Relaxed structures from a DFT study of Sc at the coincidence interface of Cu(111) with β-Si3N4(0001)

They can include metastable forms and reference structures, such as a clean host or a free molecule. Learned potentials proposed many of the starting structures, and made any amorphous part.

A periodic cell (Cu60N32ScSi24), relaxed in r2SCAN with the first 23 atoms held:
117
Lattice="7.5849 0 0 -3.7924 6.5687 0 0 0 25.8632" pbc="T T T"
N 2.398 0.211 22.353
N 6.218 1.977 22.353
Si 0.215 2.674 22.405
N 0.006 4.386 22.438
N 2.779 4.402 22.353
Si -1.581 5.061 22.405
Si 1.384 5.423 22.405
Si 2.376 1.151 23.797
Si 5.415 1.488 23.797
N 1.024 2.183 23.835
N 3.799 2.197 23.798
Si 3.604 3.951 23.797
N -2.411 4.607 23.835
N 1.406 6.37 23.835
Cu 0.073 2.855 25.473
Cu -1.353 5.094 25.473
Cu 1.299 5.21 25.473
Cu 3.699 0.677 25.832
Cu 5.165 2.87 25.832
Cu 2.532 3.043 25.832
Cu 1.276 0.68 25.851
Cu 6.373 0.77 25.851
Cu 3.747 5.14 25.851
Cu 0.007 4.386 1.656
Cu 1.266 2.21 1.936
Cu -2.508 4.383 1.935
Cu 1.26 6.565 1.937
Cu 0.006 0.007 1.996
Cu -1.212 2.217 1.957
Cu 3.799 2.197 1.965
Cu 2.494 4.417 1.956
Cu -1.264 6.526 1.956
Cu 0.008 1.477 4.009
Cu 2.528 1.46 3.985
Cu 5.069 1.471 3.986
Cu -1.242 3.675 3.956
Cu 1.243 3.669 3.953
Cu 3.79 3.666 3.983
Cu -2.522 5.84 4.008
Cu 0.006 5.823 3.957
Cu 2.521 5.849 4.008
Cu 1.266 0.741 6.044
Cu 3.8 0.726 6.016
Cu 6.322 0.742 6.045
Cu 0 2.938 6.047
Cu 2.514 2.932 6.014
Cu 5.066 2.943 6.015
Cu -1.257 5.118 6.047
Cu 1.259 5.115 6.047
Cu 3.792 5.119 6.043
Cu 3.79 2.201 8.032
Cu -0.003 0.012 8.093
Cu 2.534 0.024 8.089
Cu 5.068 0.013 8.091
Cu 1.255 2.191 8.091
Cu 6.303 2.203 8.09
Cu -2.538 4.403 8.09
Cu -0.004 4.392 8.108
Cu 2.53 4.378 8.09
Cu -0.076 1.49 10.147
Cu 2.545 1.509 10.129
Cu 5.011 1.474 10.133
Cu 1.238 3.642 10.127
Cu 3.808 3.628 10.13
Cu -1.278 3.693 10.125
Cu 0.023 5.846 10.125
Cu 2.544 5.781 10.148
Cu -2.484 5.908 10.144
Cu 6.14 0.552 12.108
Cu 1.191 0.994 12.106
Cu 4.049 5.059 12.107
Cu 3.702 0.644 12.196
Cu 5.189 2.903 12.196
Cu 2.49 3.059 12.195
Si 0.338 2.685 13.539
N 0.004 4.391 13.546
Si -1.641 4.954 13.537
Si 1.315 5.532 13.538
N 2.318 0.13 13.721
N 6.328 1.957 13.723
N 2.742 4.515 13.723
Sc 0.004 0.011 14.265
N 3.796 2.2 15
Si 2.47 1.132 15.099
Si 5.384 1.586 15.1
N 1.008 2.085 15.132
Si 3.535 3.882 15.099
N -2.494 4.673 15.131
N 1.498 6.412 15.132
N 0.005 4.389 16.491
N 2.418 0.218 16.572
N 6.203 1.996 16.573
Si 0.211 2.676 16.567
N 2.771 4.385 16.572
Si -1.583 5.067 16.565
Si 1.385 5.424 16.566
Si 2.413 1.169 18.026
Si 5.381 1.514 18.027
N 1.009 2.18 18.015
N 3.797 2.199 17.983
Si 3.598 3.912 18.026
N -2.409 4.623 18.015
N 1.415 6.361 18.015
N 2.391 0.224 19.465
N 6.21 1.966 19.465
Si 0.205 2.673 19.481
N 0.005 4.387 19.451
N 2.792 4.403 19.465
Si -1.579 5.072 19.48
Si 1.39 5.417 19.481
Si 2.409 1.17 20.924
Si 5.381 1.508 20.924
N 1.012 2.188 20.919
N 3.798 2.197 20.917
Si 3.603 3.913 20.923
N -2.402 4.615 20.919
N 1.407 6.358 20.92

A periodic cell (Cu59N32ScSi24), relaxed in r2SCAN with the first 23 atoms held:
116
Lattice="7.5849 0 0 -3.7924 6.5687 0 0 0 25.8632" pbc="T T T"
N 2.398 0.211 22.353
N 6.218 1.977 22.353
Si 0.215 2.674 22.405
N 0.006 4.386 22.438
N 2.779 4.402 22.353
Si -1.581 5.061 22.405
Si 1.384 5.423 22.405
Si 2.376 1.151 23.797
Si 5.415 1.488 23.797
N 1.024 2.183 23.835
N 3.799 2.197 23.798
Si 3.604 3.951 23.797
N -2.411 4.607 23.835
N 1.406 6.37 23.835
Cu 0.073 2.855 25.473
Cu -1.353 5.094 25.473
Cu 1.299 5.21 25.473
Cu 3.699 0.677 25.832
Cu 5.165 2.87 25.832
Cu 2.532 3.043 25.832
Cu 1.276 0.68 25.851
Cu 6.373 0.77 25.851
Cu 3.747 5.14 25.851
Cu 0.018 4.37 1.661
Cu 1.282 2.194 1.937
Cu -2.499 4.368 1.937
Cu 1.272 6.549 1.931
Cu -1.202 2.2 1.951
Cu 3.81 2.179 1.972
Cu 2.51 4.396 1.958
Cu -1.254 6.51 1.954
Cu -3.777 6.56 1.994
Cu -1.223 3.638 3.949
Cu 0.029 5.794 3.948
Cu 0.032 1.444 3.998
Cu 2.548 1.43 3.997
Cu 5.091 1.438 3.991
Cu 1.272 3.635 3.957
Cu 3.812 3.634 3.996
Cu -2.504 5.811 4.008
Cu 2.545 5.817 4
Cu 3.826 0.686 6.025
Cu 6.363 0.691 6.033
Cu 0.034 2.88 6.025
Cu 2.548 2.891 6.047
Cu 5.093 2.892 6.032
Cu -1.227 5.068 6.015
Cu 1.301 5.072 6.03
Cu 1.288 0.695 6.052
Cu 3.817 5.079 6.055
Cu 0.063 4.307 8.026
Cu 1.296 2.128 8.112
Cu 3.825 2.143 8.082
Cu 6.35 2.115 8.075
Cu 2.573 4.339 8.139
Cu -2.5 4.354 8.072
Cu -3.754 6.515 8.144
Cu -1.243 6.518 8.063
Cu 1.331 6.538 8.063
Cu -1.18 3.614 9.991
Cu 0.08 5.72 9.96
Cu -0.017 1.431 10.194
Cu 2.578 1.376 10.156
Cu 5.048 1.421 10.195
Cu 1.343 3.55 10.178
Cu 3.866 3.592 10.183
Cu -2.436 5.8 10.234
Cu 2.555 5.766 10.239
Cu 3.796 0.138 12.057
Cu 5.5 3.116 12.112
Cu 6.188 0.582 12.225
Cu 1.109 0.87 12.203
Cu 3.992 5.094 12.216
Sc 3.02 2.557 12.691
N -0.006 4.39 13.536
N 2.449 0.23 13.638
N 6.238 2.023 13.641
Si 0.273 2.638 13.609
Si -1.641 5.056 13.619
Si 1.379 5.481 13.622
N 2.723 4.389 13.692
N 3.774 2.236 14.902
Si 2.399 1.135 15.123
Si 5.398 1.534 15.055
N 1.02 2.167 15.145
Si 3.586 3.986 15.127
N -2.42 4.659 15.143
N 1.394 6.39 15.131
N 6.178 1.996 16.545
N 0.007 4.393 16.536
N 2.422 0.231 16.582
Si 0.191 2.678 16.568
N 2.783 4.416 16.583
Si -1.57 5.079 16.582
Si 1.381 5.435 16.571
Si 2.406 1.183 18.027
Si 5.374 1.524 18.007
N 0.994 2.18 18.02
N 3.789 2.213 17.975
Si 3.598 3.928 18.027
N -2.408 4.632 18.026
N 1.409 6.373 18.023
N 2.393 0.232 19.467
N 6.201 1.977 19.459
Si 0.198 2.679 19.48
N 0.005 4.394 19.471
N 2.789 4.41 19.469
Si -1.578 5.079 19.484
Si 1.387 5.426 19.48
Si 2.407 1.174 20.921
Si 5.38 1.512 20.916
N 1.007 2.187 20.923
N 3.796 2.202 20.924
Si 3.603 3.917 20.919
N -2.404 4.62 20.925
N 1.408 6.362 20.927

A periodic cell (Cu59N32ScSi24), relaxed in r2SCAN with the first 23 atoms held:
116
Lattice="7.5849 0 0 -3.7924 6.5687 0 0 0 25.8632" pbc="T T T"
N 2.398 0.211 22.353
N 6.218 1.977 22.353
Si 0.215 2.674 22.405
N 0.006 4.386 22.438
N 2.779 4.402 22.353
Si -1.581 5.061 22.405
Si 1.384 5.423 22.405
Si 2.376 1.151 23.797
Si 5.415 1.488 23.797
N 1.024 2.183 23.835
N 3.799 2.197 23.798
Si 3.604 3.951 23.797
N -2.411 4.607 23.835
N 1.406 6.37 23.835
Cu 0.073 2.855 25.473
Cu -1.353 5.094 25.473
Cu 1.299 5.21 25.473
Cu 3.699 0.677 25.832
Cu 5.165 2.87 25.832
Cu 2.532 3.043 25.832
Cu 1.276 0.68 25.851
Cu 6.373 0.77 25.851
Cu 3.747 5.14 25.851
Cu -0.02 4.412 1.665
Cu 5.026 0.024 1.948
Cu 1.237 2.236 1.94
Cu -2.532 4.405 1.947
Cu -0.018 0.03 2.003
Cu -1.241 2.24 1.967
Cu 3.771 2.224 1.976
Cu 2.466 4.442 1.955
Cu -1.287 6.557 1.97
Cu -0.043 1.527 4.017
Cu 2.475 1.517 4.008
Cu 5.016 1.52 4.003
Cu -1.292 3.72 3.978
Cu 1.194 3.718 3.97
Cu 3.735 3.715 4.003
Cu -2.572 5.89 4.023
Cu -0.043 5.877 3.982
Cu 2.469 5.9 4.015
Cu 3.723 0.807 6.046
Cu 4.987 3.007 6.043
Cu 1.181 0.825 6.064
Cu 6.249 0.813 6.055
Cu -0.067 3.006 6.078
Cu 2.441 3.009 6.072
Cu -1.331 5.189 6.06
Cu 1.19 5.184 6.073
Cu 3.706 5.195 6.06
Cu 2.401 0.129 8.081
Cu 4.981 0.111 8.095
Cu 7.483 0.107 8.116
Cu 3.698 2.295 8.104
Cu 6.22 2.279 8.111
Cu -0.08 4.473 8.13
Cu 4.93 4.499 8.077
Cu 1.165 2.314 8.195
Cu 2.416 4.471 8.197
Cu -1.433 3.797 10.045
Cu -0.136 6.001 10.02
Cu -0.142 1.587 10.21
Cu 2.456 1.623 10.198
Cu 4.941 1.571 10.207
Cu 3.679 3.742 10.207
Cu 2.416 5.938 10.2
Cu -2.625 5.987 10.187
Sc 0.919 3.877 11.182
Cu 3.808 0.524 12.189
Cu 6.247 0.604 12.238
Cu 1.234 0.981 12.209
Cu 5.343 3.035 12.18
Cu 3.984 5.141 12.22
Cu 2.88 2.819 12.461
N 0.094 4.339 13.357
N 2.461 0.115 13.642
Si 0.313 2.573 13.646
Si -1.602 4.974 13.575
Si 1.441 5.504 13.636
N 6.265 2.009 13.673
N 2.782 4.418 13.682
N 3.809 2.18 14.967
Si 2.447 1.102 15.07
Si 5.41 1.52 15.082
N 1.062 2.143 15.145
Si 3.629 3.908 15.091
N -2.351 4.556 15.114
N 1.414 6.367 15.138
N 0.044 4.361 16.504
N 2.428 0.2 16.556
N 6.221 1.956 16.558
Si 0.225 2.644 16.568
N 2.833 4.393 16.556
Si -1.541 5.047 16.557
Si 1.424 5.396 16.567
Si 2.43 1.15 18.005
Si 5.398 1.496 18.008
N 1.025 2.162 18.021
N 3.814 2.183 17.983
Si 3.628 3.901 18.011
N -2.375 4.601 18.013
N 1.431 6.343 18.016
N 2.405 0.214 19.462
N 6.221 1.954 19.46
Si 0.217 2.66 19.475
N 0.022 4.375 19.466
N 2.811 4.394 19.457
Si -1.562 5.06 19.475
Si 1.406 5.406 19.475
Si 2.415 1.165 20.912
Si 5.388 1.502 20.911
N 1.016 2.18 20.927
N 3.804 2.192 20.927
Si 3.611 3.909 20.915
N -2.394 4.611 20.923
N 1.416 6.351 20.922

A periodic cell (Cu59N32ScSi24), relaxed in r2SCAN with the first 23 atoms held:
116
Lattice="7.5849 0 0 -3.7924 6.5687 0 0 0 25.8632" pbc="T T T"
N 2.398 0.211 22.353
N 6.218 1.977 22.353
Si 0.215 2.674 22.405
N 0.006 4.386 22.438
N 2.779 4.402 22.353
Si -1.581 5.061 22.405
Si 1.384 5.423 22.405
Si 2.376 1.151 23.797
Si 5.415 1.488 23.797
N 1.024 2.183 23.835
N 3.799 2.197 23.798
Si 3.604 3.951 23.797
N -2.411 4.607 23.835
N 1.406 6.37 23.835
Cu 0.073 2.855 25.473
Cu -1.353 5.094 25.473
Cu 1.299 5.21 25.473
Cu 3.699 0.677 25.832
Cu 5.165 2.87 25.832
Cu 2.532 3.043 25.832
Cu 1.276 0.68 25.851
Cu 6.373 0.77 25.851
Cu 3.747 5.14 25.851
Cu 0.059 4.358 1.656
Cu -1.155 2.195 1.937
Cu 1.322 2.18 1.942
Cu -2.457 4.358 1.926
Cu -1.218 6.492 1.94
Cu 1.309 6.532 1.923
Cu 3.851 2.168 1.961
Cu 2.55 4.383 1.966
Cu -3.744 6.552 1.993
Cu -1.145 3.619 3.943
Cu 0.099 5.762 3.931
Cu 0.101 1.425 4.003
Cu 2.624 1.398 3.967
Cu 5.172 1.419 3.961
Cu 1.342 3.609 3.967
Cu 3.891 3.612 3.978
Cu -2.431 5.786 3.992
Cu 2.612 5.797 4.003
Cu 3.947 0.65 5.972
Cu 1.404 0.663 6.024
Cu 6.457 0.672 6.035
Cu 2.66 2.84 5.994
Cu 5.209 2.863 6.008
Cu -1.119 5.034 6.02
Cu 1.389 5.031 6.037
Cu 3.926 5.045 6.029
Cu 0.136 2.853 6.056
Cu 3.982 2.078 8.008
Cu 2.695 4.255 8.043
Cu -1.039 6.507 8.021
Cu -1.104 2.106 8.123
Cu 1.45 2.082 8.085
Cu -2.361 4.312 8.067
Cu 0.155 4.281 8.114
Cu -3.628 6.502 8.055
Cu 1.456 6.469 8.065
Cu 4 3.445 10.035
Cu -2.233 5.918 9.994
Cu 1.42 3.511 10.111
Cu 2.807 5.636 10.088
Cu 0.255 5.702 10.126
Cu 5.284 1.247 10.175
Cu 0.168 1.386 10.183
Cu 2.805 1.402 10.164
Cu -1.124 3.578 10.179
Cu 4.614 4.822 11.817
Cu 3.927 0.416 12.229
Cu 1.539 1.231 12.207
Cu 5.191 2.58 12.181
Cu 2.667 3.421 12.168
Sc 6.756 0.144 12.577
Si 0.227 2.611 13.643
N -0.146 4.3 13.608
Si -1.715 5.062 13.635
N 2.45 0.203 13.67
N 6.243 1.852 13.697
N 2.635 4.697 13.694
Si 1.074 5.472 13.776
N 3.74 2.303 14.97
Si 2.406 1.196 15.093
Si 5.305 1.562 15.12
Si 3.49 4.03 15.067
N -2.499 4.676 15.137
N 1.002 2.205 15.15
N 1.214 6.429 15.23
N 2.362 0.261 16.565
N 6.158 1.99 16.57
Si 0.159 2.692 16.578
N -0.057 4.403 16.563
N 2.727 4.45 16.575
Si -1.635 5.111 16.569
Si 1.314 5.446 16.631
Si 2.377 1.192 18.015
Si 5.343 1.539 18.029
N 0.972 2.201 18.026
N 3.76 2.227 17.992
Si 3.558 3.943 18.008
N -2.45 4.651 18.024
N 1.366 6.389 18.069
N 2.369 0.239 19.462
N 6.185 1.988 19.472
Si 0.182 2.689 19.485
N -0.02 4.402 19.487
N 2.766 4.415 19.474
Si -1.604 5.087 19.475
Si 1.364 5.43 19.503
Si 2.397 1.176 20.914
Si 5.369 1.517 20.921
N 1 2.191 20.925
N 3.786 2.203 20.933
Si 3.594 3.92 20.911
N -2.415 4.625 20.929
N 1.397 6.369 20.945

A periodic cell (Cu59N32ScSi24), relaxed in r2SCAN with the first 23 atoms held:
116
Lattice="7.5849 0 0 -3.7924 6.5687 0 0 0 25.8632" pbc="T T T"
N 2.398 0.211 22.353
N 6.218 1.977 22.353
Si 0.215 2.674 22.405
N 0.006 4.386 22.438
N 2.779 4.402 22.353
Si -1.581 5.061 22.405
Si 1.384 5.423 22.405
Si 2.376 1.151 23.797
Si 5.415 1.488 23.797
N 1.024 2.183 23.835
N 3.799 2.197 23.798
Si 3.604 3.951 23.797
N -2.411 4.607 23.835
N 1.406 6.37 23.835
Cu 0.073 2.855 25.473
Cu -1.353 5.094 25.473
Cu 1.299 5.21 25.473
Cu 3.699 0.677 25.832
Cu 5.165 2.87 25.832
Cu 2.532 3.043 25.832
Cu 1.276 0.68 25.851
Cu 6.373 0.77 25.851
Cu 3.747 5.14 25.851
Cu 0 4.38 1.66
Cu 1.258 2.205 1.937
Cu -2.522 4.379 1.934
Cu 1.253 6.559 1.942
Cu -0.001 0.002 2.002
Cu -1.222 2.204 1.954
Cu 3.79 2.19 1.971
Cu 2.487 4.41 1.961
Cu -1.27 6.52 1.955
Cu -1.259 3.663 3.929
Cu 2.51 1.449 3.991
Cu -0.01 1.465 4.013
Cu 5.055 1.457 3.998
Cu 1.231 3.66 3.962
Cu 3.774 3.659 3.995
Cu -2.541 5.829 4.011
Cu -0.006 5.813 3.964
Cu 2.506 5.841 4.025
Cu 1.232 0.721 6.043
Cu 3.777 0.708 6.024
Cu -0.044 2.933 6.018
Cu 2.494 2.925 6.025
Cu 5.053 2.93 6.011
Cu -1.284 5.084 6.019
Cu 6.301 0.724 6.083
Cu 1.243 5.102 6.079
Cu 3.766 5.111 6.079
Cu 1.18 2.201 8.029
Cu 3.792 2.196 8.018
Cu -1.312 6.515 8.044
Cu 5.023 0.002 8.144
Cu 6.278 2.179 8.131
Cu -0.043 4.372 8.108
Cu 5.017 4.37 8.107
Cu 2.509 4.365 8.159
Cu 3.764 6.567 8.175
Sc 2.475 1.486 10.146
Cu 5.037 1.447 10.221
Cu -0.1 1.477 10.245
Cu -1.3 3.661 10.155
Cu 1.177 3.692 10.159
Cu 3.801 3.669 10.223
Cu -2.558 5.795 10.242
Cu -0.021 5.8 10.17
Cu 2.476 5.805 10.271
Cu 6.226 0.607 12.27
Cu 3.792 0.656 12.313
Cu 1.155 0.86 12.304
Cu 2.381 3.049 12.266
Cu 5.115 2.96 12.255
Cu 3.941 5.117 12.277
N 0.013 4.412 13.515
Si 0.291 2.693 13.64
Si -1.633 5.007 13.626
Si 1.381 5.504 13.648
N 2.421 0.159 13.673
N 6.262 2.052 13.66
N 2.721 4.42 13.699
N 3.807 2.204 14.996
Si 2.427 1.157 15.091
Si 5.41 1.546 15.088
N 1.042 2.195 15.136
Si 3.586 3.923 15.099
N -2.408 4.6 15.139
N 1.408 6.399 15.145
N 0.015 4.398 16.535
N 2.402 0.232 16.562
N 6.215 1.984 16.565
Si 0.213 2.683 16.572
N 2.796 4.404 16.57
Si -1.57 5.079 16.569
Si 1.401 5.427 16.573
Si 2.418 1.174 18.013
Si 5.389 1.519 18.012
N 1.016 2.188 18.025
N 3.804 2.203 17.996
Si 3.607 3.919 18.015
N -2.399 4.625 18.023
N 1.42 6.367 18.026
N 2.396 0.228 19.464
N 6.215 1.971 19.466
Si 0.21 2.677 19.479
N 0.011 4.391 19.477
N 2.797 4.406 19.466
Si -1.573 5.074 19.478
Si 1.395 5.421 19.478
Si 2.411 1.172 20.913
Si 5.384 1.509 20.912
N 1.013 2.187 20.929
N 3.8 2.199 20.933
Si 3.607 3.915 20.913
N -2.4 4.618 20.927
N 1.411 6.36 20.93

A slab (Cu60N32ScSi24), relaxed in r2SCAN with the first 23 atoms held:
117
Lattice="7.5849 0 0 -3.7924 6.5687 0 0 0 37.65" pbc="T T F"
N 2.398 0.211 15.464
N 6.218 1.977 15.464
Si 0.215 2.674 15.516
N 0.006 4.386 15.549
N 2.779 4.402 15.464
Si -1.581 5.061 15.516
Si 1.384 5.423 15.516
Si 2.376 1.151 16.909
Si 5.415 1.488 16.909
N 1.024 2.183 16.947
N 3.798 2.197 16.91
Si 3.604 3.951 16.909
N -2.411 4.607 16.947
N 1.406 6.37 16.947
Cu 0.073 2.856 18.585
Cu -1.353 5.094 18.585
Cu 1.298 5.21 18.585
Cu 3.698 0.677 18.944
Cu 5.165 2.87 18.944
Cu 2.532 3.043 18.944
Cu 1.276 0.68 18.962
Cu 6.373 0.77 18.962
Cu 3.747 5.14 18.962
Sc 3.666 6.515 6.017
N -0.034 4.458 6.552
Si -1.679 5.125 6.712
Si 1.363 5.556 6.666
N 1.9 0.249 6.778
N 6.487 1.743 6.808
N 2.887 4.757 6.828
Si 0.029 2.896 7.139
N 3.795 2.21 7.988
Si 2.38 1.196 8.128
Si 5.379 1.496 8.141
Si 3.606 3.941 8.136
N -2.317 4.475 8.22
N 1.225 6.389 8.242
N 1.13 2.409 8.307
N 2.329 0.256 9.621
N 6.23 1.933 9.643
N 2.828 4.448 9.637
N 0 4.402 9.677
Si -1.583 5.09 9.66
Si 1.394 5.43 9.655
Si 0.203 2.699 9.757
Si 2.416 1.17 11.098
Si 5.384 1.508 11.101
N 3.8 2.205 11.064
Si 3.604 3.929 11.094
N -2.398 4.626 11.12
N 1.405 6.359 11.126
N 1.02 2.191 11.166
N 2.399 0.228 12.558
N 6.207 1.966 12.565
Si 0.201 2.675 12.609
N 0.007 4.387 12.594
N 2.798 4.405 12.56
Si -1.576 5.074 12.58
Si 1.393 5.418 12.58
Si 2.413 1.168 14.017
Si 5.381 1.507 14.019
N 1.011 2.18 14.045
N 3.798 2.199 14.034
Si 3.604 3.917 14.015
N -2.403 4.622 14.033
N 1.412 6.356 14.036
Cu 0.005 4.387 20.654
Cu -1.215 2.215 20.94
Cu 1.266 2.21 20.926
Cu -2.511 4.383 20.926
Cu 2.494 4.415 20.94
Cu -1.267 6.528 20.94
Cu 1.258 6.567 20.927
Cu 0.004 0.008 20.981
Cu 3.797 2.197 20.958
Cu 0.002 1.477 23.006
Cu 2.522 1.46 22.987
Cu 5.067 1.471 22.989
Cu -1.251 3.669 22.96
Cu 1.245 3.669 22.956
Cu 3.783 3.669 22.988
Cu -2.527 5.843 23.007
Cu -0.002 5.831 22.959
Cu 2.52 5.85 23.005
Cu 3.792 0.736 25.037
Cu -0.002 2.936 25.05
Cu 2.516 2.93 25.035
Cu 5.053 2.937 25.036
Cu 1.253 5.12 25.049
Cu 1.254 0.741 25.061
Cu 6.319 0.737 25.062
Cu -1.265 5.116 25.051
Cu 3.79 5.125 25.061
Cu 2.52 0.011 27.103
Cu 5.047 0.011 27.11
Cu 7.575 0.013 27.141
Cu -1.272 2.205 27.1
Cu 1.253 2.206 27.111
Cu 3.782 2.202 27.096
Cu -2.535 4.394 27.112
Cu -0.01 4.392 27.124
Cu 2.517 4.394 27.1
Cu 2.497 1.464 29.137
Cu 5.06 1.466 29.137
Cu 3.777 3.684 29.137
Cu -0.016 1.512 29.185
Cu -1.263 3.673 29.186
Cu 1.235 3.675 29.188
Cu -2.511 5.838 29.184
Cu -0.015 5.836 29.186
Cu 2.483 5.834 29.187
Cu 1.248 0.745 31.134
Cu 6.308 0.742 31.135
Cu 3.78 0.786 31.123
Cu 2.554 2.912 31.123
Cu 5.005 2.912 31.122
Cu 3.782 5.126 31.135

A slab (Cu60N32ScSi24), relaxed in r2SCAN with the first 23 atoms held:
117
Lattice="7.5849 0 0 -3.7924 6.5687 0 0 0 37.65" pbc="T T F"
N 2.398 0.211 15.464
N 6.218 1.977 15.464
Si 0.215 2.674 15.516
N 0.006 4.386 15.549
N 2.779 4.402 15.464
Si -1.581 5.061 15.516
Si 1.384 5.423 15.516
Si 2.376 1.151 16.909
Si 5.415 1.488 16.909
N 1.024 2.183 16.947
N 3.798 2.197 16.91
Si 3.604 3.951 16.909
N -2.411 4.607 16.947
N 1.406 6.37 16.947
Cu 0.073 2.856 18.585
Cu -1.353 5.094 18.585
Cu 1.298 5.21 18.585
Cu 3.698 0.677 18.944
Cu 5.165 2.87 18.944
Cu 2.532 3.043 18.944
Cu 1.276 0.68 18.962
Cu 6.373 0.77 18.962
Cu 3.747 5.14 18.962
Sc 2.916 2.247 5.972
N 0.085 4.394 6.508
Si 0.257 2.553 6.578
N 6.232 2.036 6.667
N 2.852 4.233 6.687
Si 1.565 5.372 6.674
N 2.489 0.273 6.79
Si -1.278 5.21 7.023
N 3.814 2.169 8.039
Si 5.491 1.489 8.056
N 1.04 2.169 8.214
Si 3.664 3.929 8.168
N -2.338 4.639 8.228
N 1.506 6.32 8.158
Si 2.387 1.129 8.3
N 6.203 1.962 9.614
Si 0.206 2.656 9.634
N 0.043 4.387 9.605
N 2.857 4.389 9.636
Si 1.452 5.406 9.633
N 2.418 0.201 9.729
Si -1.537 5.051 9.735
Si 5.401 1.499 11.079
N 1.01 2.184 11.111
N 3.809 2.185 11.079
Si 3.616 3.896 11.117
N -2.386 4.594 11.145
N 1.444 6.344 11.091
Si 2.414 1.176 11.157
N 6.211 1.959 12.549
N 2.391 0.222 12.587
Si 0.204 2.67 12.575
N 0.015 4.389 12.566
N 2.803 4.395 12.558
Si -1.567 5.067 12.606
Si 1.404 5.416 12.569
Si 2.409 1.174 14.037
Si 5.389 1.506 14.016
N 1.009 2.189 14.027
N 3.801 2.196 14.028
Si 3.603 3.911 14.026
N -2.401 4.611 14.037
N 1.418 6.353 14.021
Cu 0.005 4.387 20.652
Cu -1.214 2.215 20.941
Cu 1.266 2.209 20.925
Cu -2.511 4.383 20.926
Cu 2.494 4.415 20.941
Cu -1.266 6.528 20.941
Cu 1.258 6.567 20.927
Cu 0.005 0.008 20.981
Cu 3.797 2.197 20.958
Cu 0.002 1.477 23.006
Cu 2.522 1.46 22.988
Cu 5.067 1.471 22.989
Cu -1.25 3.67 22.96
Cu 1.245 3.669 22.956
Cu 3.783 3.669 22.988
Cu -2.527 5.843 23.007
Cu -0.001 5.831 22.96
Cu 2.52 5.85 23.005
Cu 3.792 0.736 25.037
Cu -0.002 2.936 25.05
Cu 2.516 2.93 25.035
Cu 5.054 2.938 25.037
Cu 1.253 5.12 25.049
Cu 1.254 0.742 25.062
Cu 6.319 0.737 25.062
Cu -1.265 5.116 25.051
Cu 3.79 5.125 25.061
Cu 2.52 0.011 27.103
Cu 5.048 0.011 27.111
Cu 7.575 0.013 27.142
Cu -1.271 2.205 27.1
Cu 1.253 2.206 27.111
Cu 3.783 2.202 27.096
Cu -2.534 4.394 27.112
Cu -0.01 4.392 27.124
Cu 2.517 4.394 27.1
Cu 2.498 1.464 29.137
Cu 5.061 1.466 29.137
Cu 3.777 3.684 29.137
Cu -0.015 1.512 29.185
Cu -1.262 3.674 29.186
Cu 1.235 3.675 29.188
Cu -2.511 5.839 29.184
Cu -0.015 5.836 29.186
Cu 2.483 5.834 29.187
Cu 1.248 0.745 31.134
Cu 6.309 0.742 31.136
Cu 3.78 0.786 31.123
Cu 2.554 2.912 31.124
Cu 5.005 2.912 31.123
Cu 3.782 5.126 31.135
